Relaxed structures from a DFT study of an ordered monolayer of the phosphonic acid C4H11O3P (R-PO(OH)2 → RPO3H* + ½ H2, R = butyl) on bare WC(0001), ending in W

They can include metastable forms, forms that only their symmetry keeps from distorting, and reference structures, such as a clean host or a free molecule. Many lattices were held, and may come from another functional. Learned potentials proposed many of the starting structures, and made any amorphous part.

A slab (13 C, 10 H, 3 O, 1 P and 12 W atoms), relaxed in rev-vdW-DF2 with the first 9 atoms held:
39
Lattice="-2.5176 -4.3607 0 2.5176 -4.3607 0 0 0 36" pbc="T T F"
W 0 -5.814 1
W 0 -2.907 1
W 0 0 1
C -0.839 -4.361 2.416
C 1.678 -2.907 2.416
C -0.839 -1.454 2.416
W 0 -5.814 3.833
W 0 -2.907 3.833
W 0 0 3.833
C -0.839 -7.268 5.256
C -0.839 -4.36 5.256
C -0.839 -1.453 5.256
W 0 -5.814 6.684
W -2.517 -4.36 6.684
W 0 -2.907 6.683
C -0.835 -7.267 8.125
C 1.676 -5.811 8.122
C -0.841 -4.362 8.124
W 0.001 -5.811 9.522
W -0.001 -2.906 9.492
W -0.003 -0.007 9.516
O -0.147 -5.714 11.699
O 0 -0.21 11.721
O 0.233 -2.789 11.83
H 0.89 -3.543 11.934
P -1.59 -5.691 12.193
C -1.532 -5.632 13.996
H 0.293 -6.788 14.06
H -1.133 -4.627 14.225
H -0.048 -1.302 14.383
C -0.648 -6.708 14.636
H 1.377 -3.336 14.553
C -0.335 -6.402 16.103
H 0.141 -5.405 16.163
H -0.983 -3.158 16.216
H 0.11 -8.442 16.743
H -1.278 -6.321 16.674
C 0.574 -7.442 16.754
H 0.797 -7.187 17.802

A slab (13 C, 10 H, 3 O, 1 P and 12 W atoms), relaxed in rev-vdW-DF2 with the first 9 atoms held:
39
Lattice="-2.5176 -4.3607 0 2.5176 -4.3607 0 0 0 36" pbc="T T F"
W 0 -5.814 1
W 0 -2.907 1
W 0 0 1
C -0.839 -4.361 2.416
C 1.678 -2.907 2.416
C -0.839 -1.454 2.416
W 0 -5.814 3.833
W 0 -2.907 3.833
W 0 0 3.833
C -0.839 -4.361 5.257
C 1.678 -2.907 5.256
C -0.839 -1.454 5.257
W 0 -5.816 6.684
W 2.516 -4.36 6.682
W 0.001 -2.906 6.684
C -0.836 -4.363 8.124
C 1.676 -2.904 8.124
C -0.841 -1.456 8.125
W 0.003 -5.81 9.524
W -2.514 -4.359 9.491
W -0.009 -2.912 9.516
O 0.008 -5.634 11.721
O -0.199 -3.01 11.725
O -2.317 -4.509 11.791
H -0.138 -1.084 11.925
P -0.715 -4.374 12.188
C -0.771 -4.368 13.993
H -1.339 -5.264 14.303
H -1.369 -3.486 14.287
H 1.18 -3.473 14.307
H 1.175 -5.241 14.363
C 0.602 -4.345 14.67
C 0.482 -4.304 16.195
H -0.116 -5.171 16.533
H -0.096 -3.407 16.489
H -0.09 -7.778 16.632
H -0.098 -0.835 16.653
C 1.829 -4.3 16.912
H 1.705 -4.287 18.006

A slab (13 C, 10 H, 3 O, 1 P and 12 W atoms), relaxed in rev-vdW-DF2 with the first 9 atoms held:
39
Lattice="-2.5176 -4.3607 0 2.5176 -4.3607 0 0 0 36" pbc="T T F"
W 0 -5.814 1
W 0 -2.907 1
W 0 0 1
C -0.839 -4.361 2.416
C 1.678 -2.907 2.416
C -0.839 -1.454 2.416
W 0 -5.814 3.833
W 0 -2.907 3.833
W 0 0 3.833
C -0.839 -4.36 5.256
C 1.679 -2.907 5.257
C -0.839 -1.454 5.256
W 0.001 -5.815 6.684
W 0 -2.907 6.684
W 0 0 6.683
C -0.836 -4.359 8.122
C 1.678 -2.906 8.124
C -0.841 -1.458 8.125
W -0.005 -5.808 9.514
W -2.516 -4.36 9.492
W 0.003 -2.909 9.523
O -0.186 -5.703 11.714
O 0.162 -2.827 11.703
O -0.016 -0.264 11.823
H 1.521 -4.82 11.929
P 0.904 -1.59 12.201
H 0.28 -7.113 14.032
C 0.92 -1.657 14.015
H 0.202 -2.45 14.283
H -1.999 -5.071 14.417
H 0.424 -5.425 14.525
C -0.22 -6.32 14.62
C -0.325 -6.741 16.088
H -0.941 -3.444 16.204
H 1.56 -3.286 16.154
H -0.861 -5.958 16.658
C -1.49 -2.652 16.741
H -0.857 -1.749 16.736
H -1.604 -2.976 17.788

A slab (29 C, 20 H, 6 O, 2 P and 28 W atoms), relaxed in rev-vdW-DF2 with the first 21 atoms held:
85
Lattice="-7.5529 -7.2678 0 2.5176 -4.3607 0 0 0 36" pbc="T T F"
W -5.035 -8.721 1
W -2.518 -7.268 1
W -5.035 -5.814 1
W 0 -5.814 1
W -2.518 -4.361 1
W 0 -2.907 1
W 0 0 1
C -3.357 -8.721 2.416
C -5.874 -7.268 2.416
C -0.839 -7.268 2.416
C -3.357 -5.814 2.416
C -0.839 -4.361 2.416
C 1.678 -2.907 2.416
C -0.839 -1.454 2.416
W -5.035 -8.721 3.833
W -2.518 -7.268 3.833
W -5.035 -5.814 3.833
W 0 -5.814 3.833
W -2.518 -4.361 3.833
W 0 -2.907 3.833
W 0 0 3.833
C -3.358 -8.722 5.257
C -5.875 -7.268 5.259
C -0.839 -7.268 5.257
C -3.358 -5.814 5.257
C -0.839 -4.362 5.258
C 1.678 -2.909 5.259
C -0.839 -1.454 5.26
W -5.037 -8.721 6.685
W -2.519 -7.266 6.683
W -5.038 -5.814 6.686
W 0.003 -5.814 6.686
W -2.517 -4.36 6.685
W 0.001 -2.909 6.688
W 0 -0.001 6.691
C -3.365 -8.731 8.115
C -5.875 -7.26 8.134
C -0.829 -7.266 8.115
C -3.37 -5.799 8.117
C -0.832 -4.364 8.127
C 1.683 -2.914 8.128
C -0.838 -1.457 8.133
W -5.026 -8.703 9.498
W -2.527 -7.259 9.455
W -5.03 -5.787 9.546
W -0.024 -5.835 9.522
W -2.52 -4.363 9.508
W 0.007 -2.912 9.513
W -0.002 -0.012 9.527
O -7.459 -7.188 11.709
O 0.046 -6.005 11.745
O -5.3 -5.704 11.713
O -0.067 -2.768 11.722
O -5.12 -8.982 11.788
H -6.106 -9.186 11.903
H -1.492 -4.919 11.938
O -2.184 -4.194 11.884
P -4.205 -10.301 12.194
P -1.514 -2.731 12.231
C -4.197 -10.233 13.996
C -1.477 -2.656 14.032
H -4.886 -7.01 14.188
H -5.244 -10.259 14.349
H -3.795 -9.237 14.25
H 0.275 -3.907 14.293
H -1.002 -1.688 14.278
H -2.524 -2.598 14.375
H -6.351 -7.952 14.495
H -1.256 -4.763 14.494
C -5.88 -6.966 14.668
C -0.741 -3.81 14.718
C -5.725 -6.716 16.171
C -0.668 -3.618 16.235
H -5.247 -5.73 16.321
H -3.885 -7.843 16.474
H -0.163 -2.658 16.454
H -6.726 -6.641 16.634
H 1.098 -4.844 16.606
H -1.694 -3.519 16.636
H -5.365 -8.785 16.765
H -0.439 -5.72 16.773
C -4.908 -7.789 16.883
C 0.057 -4.752 16.955
H -4.827 -7.584 17.961
H 0.08 -4.589 18.043

A slab (29 C, 20 H, 6 O, 2 P and 28 W atoms), relaxed in rev-vdW-DF2 with the first 21 atoms held:
85
Lattice="-7.5529 -7.2678 0 2.5176 -4.3607 0 0 0 36" pbc="T T F"
W -5.035 -8.721 1
W -2.518 -7.268 1
W -5.035 -5.814 1
W 0 -5.814 1
W -2.518 -4.361 1
W 0 -2.907 1
W 0 0 1
C -3.357 -8.721 2.416
C -5.874 -7.268 2.416
C -0.839 -7.268 2.416
C -3.357 -5.814 2.416
C -0.839 -4.361 2.416
C 1.678 -2.907 2.416
C -0.839 -1.454 2.416
W -5.035 -8.721 3.833
W -2.518 -7.268 3.833
W -5.035 -5.814 3.833
W 0 -5.814 3.833
W -2.518 -4.361 3.833
W 0 -2.907 3.833
W 0 0 3.833
C -3.358 -8.72 5.257
C -5.876 -7.269 5.257
C -0.837 -7.267 5.26
C -3.356 -5.814 5.257
C -0.839 -4.361 5.261
C 1.677 -2.909 5.259
C -0.84 -1.455 5.261
W -5.038 -8.721 6.684
W -2.516 -7.267 6.682
W -5.037 -5.814 6.681
W 0.001 -5.813 6.693
W -2.514 -4.36 6.687
W -0.001 -2.909 6.691
W -0.001 -0.002 6.686
C -5.871 -10.171 8.131
C -3.368 -8.708 8.107
C -5.883 -7.282 8.113
C -0.835 -7.264 8.131
C -3.346 -5.811 8.113
C -0.842 -4.368 8.135
C -0.839 -1.454 8.134
W -5.033 -5.815 9.45
W -5.033 -11.616 9.52
W -5.015 -8.706 9.535
W -2.533 -7.272 9.502
W 0.007 -5.826 9.536
W -2.547 -4.363 9.522
W 0.005 -2.917 9.504
O -5.015 -8.909 11.718
O 0.036 -6.016 11.738
O 2.32 -4.271 11.697
O -2.301 -7.085 11.842
O -2.76 -4.277 11.757
O 0.228 -2.763 11.845
H -2.586 -6.127 11.937
H -0.097 -1.82 11.962
P -5.714 -10.172 12.199
P -0.705 -7.254 12.229
H -6.14 -6.813 13.752
C -5.576 -10.256 13.994
C -0.717 -7.271 14.037
H -3.568 -9.458 14.164
H -1.292 -3.862 14.174
H 1.392 -3.865 14.325
H -3.866 -3.768 14.333
C -4.096 -10.404 14.391
H -6.031 -9.359 14.448
H -1.23 -6.355 14.384
H -1.256 -2.116 14.43
C -1.837 -3.029 14.657
H -4.487 -7.393 15.565
C -6.417 -6.419 15.86
H -6.981 -7.347 16.073
H -4.371 -5.689 16.06
C -4.942 -6.621 16.21
C -1.892 -3.25 16.171
H -2.494 -4.154 16.378
H 0.038 -4.25 16.359
H -4.34 -10.001 16.51
H -2.432 -2.411 16.646
H 0.103 -2.499 16.657
C -0.51 -3.403 16.806
H -4.808 -6.93 17.258
H -0.58 -3.585 17.889

A slab (29 C, 20 H, 6 O, 2 P and 28 W atoms), relaxed in rev-vdW-DF2 with the first 21 atoms held:
85
Lattice="-5.0353 5.8142 0 -2.5176 -7.2678 0 0 0 36" pbc="T T F"
W -2.518 -4.361 1
W -5.035 -2.907 1
W -2.518 -1.454 1
W -5.035 0 1
W 0 0 1
W -2.518 1.454 1
W -5.035 2.907 1
C -3.357 -5.814 2.416
C -3.357 -2.907 2.416
C -5.875 -1.454 2.416
C -0.839 -1.454 2.416
C -3.357 0 2.416
C -5.875 1.454 2.416
C -3.357 2.907 2.416
W -2.518 -4.361 3.833
W -5.035 -2.907 3.833
W -2.518 -1.454 3.833
W -5.035 0 3.833
W 0 0 3.833
W -2.518 1.454 3.833
W -5.035 2.907 3.833
C -3.356 -5.815 5.26
C -3.356 -2.907 5.258
C -5.875 -1.455 5.257
C -0.839 -1.453 5.26
C -3.355 0.001 5.258
C -5.875 1.454 5.257
C -3.356 2.905 5.259
W -2.52 -4.361 6.686
W -5.036 -2.909 6.684
W -2.515 -1.454 6.687
W -5.035 0 6.682
W -0.003 0.001 6.692
W -2.515 1.454 6.691
W -5.034 2.91 6.684
C -3.358 -5.82 8.143
C -3.351 -2.906 8.127
C -5.887 -1.466 8.114
C -0.841 -1.447 8.135
C -3.338 0.008 8.116
C -5.884 1.464 8.107
C -3.355 2.904 8.129
W -5.032 0 9.45
W -2.497 -4.383 9.516
W -5.024 -2.885 9.498
W -2.542 -1.434 9.517
W -2.535 1.472 9.548
W -5.04 2.89 9.495
W -5.023 5.798 9.547
O -2.585 -4.371 11.748
O -4.74 -2.972 11.741
O -2.413 1.74 11.744
O -5.124 5.518 11.738
H -4.055 -2.238 11.838
O -2.453 -1.434 11.755
O -5.35 2.95 11.771
H -6.056 2.233 11.857
P -4.048 -4.394 12.224
P -0.987 -1.421 12.215
C -4.124 -4.22 14.036
C -0.882 -1.583 14.014
H -5.411 -2.472 14.095
H -3.702 -2.081 14.136
H -4.885 3.897 14.219
H -1.544 -2.422 14.299
H -3.159 -4.563 14.446
H -2.378 2.343 14.389
C -4.448 -2.797 14.524
H -0.497 0.469 14.508
H -2.212 0.04 14.551
C -1.202 -0.324 14.814
C -4.507 -2.687 16.047
H -5.823 -0.948 16.096
H -4.095 -0.546 16.138
C -1.101 -0.554 16.323
H -5.259 -3.398 16.439
H -3.54 -3.001 16.483
C -4.847 -1.266 16.5
H -1.824 -1.335 16.622
H -5.137 4.852 16.56
H -3.123 -5.773 16.89
H -2.346 1.133 16.938
C -1.345 0.715 17.139
H -4.893 -1.185 17.597
H -1.274 0.521 18.22

A slab (29 C, 20 H, 6 O, 2 P and 28 W atoms), relaxed in rev-vdW-DF2 with the first 21 atoms held:
85
Lattice="-7.5529 -7.2678 0 2.5176 -4.3607 0 0 0 36" pbc="T T F"
W -5.035 -8.721 1
W -2.518 -7.268 1
W -5.035 -5.814 1
W 0 -5.814 1
W -2.518 -4.361 1
W 0 -2.907 1
W 0 0 1
C -3.357 -8.721 2.416
C -5.874 -7.268 2.416
C -0.839 -7.268 2.416
C -3.357 -5.814 2.416
C -0.839 -4.361 2.416
C 1.678 -2.907 2.416
C -0.839 -1.454 2.416
W -5.035 -8.721 3.833
W -2.518 -7.268 3.833
W -5.035 -5.814 3.833
W 0 -5.814 3.833
W -2.518 -4.361 3.833
W 0 -2.907 3.833
W 0 0 3.833
C -3.357 -8.72 5.258
C -5.876 -7.267 5.257
C -0.838 -7.269 5.261
C -3.355 -5.815 5.258
C -0.839 -4.361 5.26
C 1.677 -2.908 5.26
C -0.84 -1.454 5.26
W -5.037 -8.72 6.682
W -2.515 -7.268 6.686
W -5.034 -5.812 6.682
W 0.001 -5.814 6.691
W -2.514 -4.363 6.687
W 2.515 -4.361 6.686
W -0.002 -2.907 6.689
C -3.362 -8.706 8.114
C -5.89 -7.27 8.109
C -0.836 -7.277 8.135
C -3.336 -5.819 8.114
C -0.837 -4.363 8.129
C 1.673 -2.907 8.126
C -0.835 -1.45 8.134
W -5.034 -11.595 9.53
W -5.033 -8.694 9.495
W -2.529 -7.272 9.543
W -5.036 -5.823 9.451
W 0.007 -5.825 9.504
W -2.521 -4.38 9.528
W 0.006 -2.903 9.519
O -2.258 -7.243 11.734
O -2.567 -4.302 11.673
O 2.351 -4.204 11.741
O 0.137 -2.789 11.733
O -5.165 -8.863 11.84
O 0.059 -6.099 11.833
H -4.176 -8.907 11.926
H -1.474 -1.918 11.943
P -0.82 -7.454 12.193
P 1.573 -2.985 12.221
H -3.691 -5.358 13.843
C -3.341 -3.222 13.992
C 1.587 -2.965 14.027
H -2.629 -8.764 14.179
H -4.908 -10.157 14.339
H 1.443 -5.107 14.302
H -0.115 -4.278 14.328
H -2.288 -3.244 14.327
H 1.086 -2.033 14.347
H -1.293 -6.679 14.417
C -4.073 -4.502 14.431
C 0.934 -4.196 14.667
H -4.262 -6.947 15.748
C -3.923 -4.798 15.923
H -5.72 -6.011 16.155
H -2.847 -4.872 16.169
C 0.997 -4.149 16.196
C -4.634 -6.088 16.333
H -1.794 -8.309 16.514
H 2.053 -4.051 16.511
H -0.684 -5.486 16.59
H 0.489 -3.234 16.554
H -1.624 -1.94 16.551
C 0.378 -5.377 16.863
H -4.487 -6.314 17.4
H 0.437 -5.314 17.96

A slab (16 C, 10 H, 3 O, 1 P and 16 W atoms), relaxed in rev-vdW-DF2 with the first 12 atoms held:
46
Lattice="-5.0353 -2.9071 0 2.5176 -4.3607 0 0 0 36" pbc="T T F"
W -2.518 -4.361 1
W 0 -2.907 1
W -2.518 -1.454 1
W 0 0 1
C -0.839 -4.361 2.416
C -3.357 -2.907 2.416
C 1.678 -2.907 2.416
C -0.839 -1.454 2.416
W -2.518 -4.361 3.833
W 0 -2.907 3.833
W -2.518 -1.454 3.833
W 0 0 3.833
C -0.838 -4.36 5.259
C -3.357 -2.906 5.259
C 1.678 -2.906 5.258
C -0.839 -1.454 5.26
W 0.002 -5.812 6.689
W -2.516 -4.36 6.686
W 2.516 -4.36 6.685
W -0.001 -2.906 6.685
C -0.821 -4.359 8.124
C -3.362 -2.892 8.115
C 1.668 -2.914 8.117
C -0.846 -1.456 8.135
W -0.017 -5.823 9.547
W -2.514 -4.359 9.455
W -5.023 -2.904 9.507
W 0.005 -2.9 9.522
O 0.166 -3.006 11.729
O -0.007 -5.616 11.766
O -0.226 -0.131 11.791
H 0.06 -1.085 11.9
P 0.694 -4.352 12.237
H -2.95 -4.882 12.818
C -2.787 -4.981 13.906
H -1.874 -3.006 13.914
H -1.865 -5.577 14
C 0.837 -4.251 14.041
H -0.852 -0.557 14.329
H 0.156 -2.244 14.405
H -0.077 -4.673 14.483
C -2.597 -3.589 14.504
H -3.544 -3.028 14.484
C 1.081 -2.823 14.553
H -2.255 -3.631 15.553
H 1.238 -2.871 15.647

A slab (16 C, 10 H, 3 O, 1 P and 16 W atoms), relaxed in rev-vdW-DF2 with the first 12 atoms held:
46
Lattice="-5.0353 2.9071 0 0 -5.8142 0 0 0 36" pbc="T T F"
W 0 -2.907 1
W -2.518 -1.453 1
W 0 0 1
W -2.518 1.454 1
C -0.839 -4.361 2.416
C -3.357 -2.907 2.416
C -0.839 -1.453 2.416
C -3.357 0 2.416
W 0 -2.907 3.833
W -2.518 -1.453 3.833
W 0 0 3.833
W -2.518 1.454 3.833
C -0.839 -4.36 5.258
C -3.356 -2.907 5.257
C -0.839 -1.454 5.26
C -3.357 0 5.258
W -5.034 -2.907 6.682
W 0 -2.908 6.687
W -2.518 -1.453 6.687
W -2.518 1.454 6.684
C -0.824 -4.359 8.118
C -3.358 -2.891 8.117
C -0.842 -1.458 8.127
C -3.368 -0.016 8.125
W -2.519 1.445 9.448
W -0.007 -2.905 9.545
W -2.512 -1.447 9.542
W -5.034 2.898 9.498
O -2.713 -1.46 11.746
O -4.994 -0.168 11.74
O -4.88 -2.778 11.806
H -0.802 0.015 12.031
P -4.155 -1.34 12.229
C -4.161 -1.398 14.035
H -3.563 -3.478 14.156
H -2.223 -2.332 14.255
H -0.174 -4.431 14.363
H -3.836 -0.403 14.39
C -3.26 -2.508 14.594
C -3.307 -2.599 16.121
H -2.567 1.165 16.251
H -1.303 -3.407 16.41
H -4.34 -2.827 16.444
H -3.062 -1.612 16.555
C -2.345 -3.653 16.671
H -2.408 -3.73 17.767

A slab (16 C, 10 H, 3 O, 1 P and 16 W atoms), relaxed in rev-vdW-DF2 with the first 12 atoms held:
46
Lattice="-5.0353 -2.9071 0 2.5176 -4.3607 0 0 0 36" pbc="T T F"
W -2.518 -4.361 1
W 0 -2.907 1
W -2.518 -1.454 1
W 0 0 1
C -0.839 -4.361 2.416
C -3.357 -2.907 2.416
C 1.678 -2.907 2.416
C -0.839 -1.454 2.416
W -2.518 -4.361 3.833
W 0 -2.907 3.833
W -2.518 -1.454 3.833
W 0 0 3.833
C -0.839 -4.36 5.26
C -3.357 -2.907 5.258
C 1.678 -2.906 5.258
C -0.839 -1.453 5.259
W -2.517 -7.266 6.685
W -2.518 -4.358 6.688
W -0.002 -2.908 6.687
W -2.518 -1.454 6.685
C -3.361 -5.799 8.116
C -0.847 -4.361 8.134
C -3.338 -2.904 8.122
C -0.848 -1.463 8.12
W 0.006 -5.794 9.522
W -2.536 -4.374 9.542
W 0.011 -2.904 9.509
W 0.006 -0.011 9.457
O 0.048 -5.574 11.732
O -2.367 -4.508 11.718
O -0.274 -3.034 11.898
H -0.966 -2.31 11.977
P -0.935 -4.507 12.235
H -3.771 -2.462 13.774
C -0.983 -4.682 14.029
H -2.742 -5.942 14.13
C -1.671 -6.009 14.397
H 0.06 -4.664 14.39
H -1.508 -3.817 14.472
H -4.306 -4.16 15.565
C -1.514 -6.378 15.873
H 1.765 -4.755 16.049
H -2.955 -2.067 16.122
C -4.698 -3.353 16.209
H -1.938 -5.576 16.506
H -4.529 -3.642 17.257
